Simulation summary

Task: estimate the r2SCAN result for B5 Ba1 N1 O7 [P21].
Answer: energy above the convex hull of competing phases 58 meV/atom and cohesive energy (E_coh) 6.62 eV per atom

Task: estimate the r2SCAN result for Cu5 Zr3 [P21].
Answer: energy above the convex hull of competing phases 49 meV/atom, cohesive energy (E_coh) 4.70 eV per atom and D(E_F) 0.69 per eV per atom

Q: What does r2SCAN give for O6 Pb1 Y2 Zr1 [R3] (remark: with spin-orbit coupling)?
A: The energy above the convex hull of competing phases is 84 meV/atom.

Task: estimate the PBEsol result for Be1 Co4 Pd6 Pt4 [I4/mmm].
Answer: energy above the convex hull of competing phases 37 meV/atom and D(E_F) 1.10 per eV per atom

Q: What does r2SCAN give for Al3 C2 N1 [Cm]?
A: The energy above the convex hull of competing phases is 89 meV/atom and the cohesive energy (E_coh) is 5.72 eV per atom.

Task: estimate the r²SCAN+U result for K3 O6 V2 [I4/mmm].
Answer: energy above the convex hull of competing phases 157 meV/atom

Task: estimate the r2SCAN result for GaZr2MoN5 [P1].
Answer: energy above the convex hull of competing phases 45 meV/atom

Task: estimate the r²SCAN+rVV10 result for B1 Ir3 Sb1 [P-1].
Answer: energy above the convex hull of competing phases 96 meV/atom, cohesive energy (E_coh) 6.53 eV per atom and D(E_F) 0.38 per eV per atom